DFT results

CaRhSn2, (001)-cut slab, about 15 Å thick, with indium in place of the outermost tin; HSE (remark: doubtful); near-Fermi-level density of states (DOS, window half-width ≈ 0.2 eV): 0.413 states/eV per atom
(110) Ta3V2C5 surface (space group I4/mmm, #139), 6.5 Å slab; HSE; near-Fermi-level density of states (DOS, window half-width ≈ 0.2 eV): 0.354 states/eV per atom
LaRu (space group P63/mmc, #194); SOGGA; near-Fermi-level density of states (DOS, window half-width ≈ 0.2 eV): 0.536 states/eV per atom; mean magnitude of the group velocity on the Fermi surface: 5.741 10⁵ m/s
(010) Y5ZrSb6 surface (space group C2/m, #12), 6.4 Å slab; r²SCAN+SOC; near-Fermi-level density of states (DOS, window half-width ≈ 0.2 eV): 0.585 states/eV per atom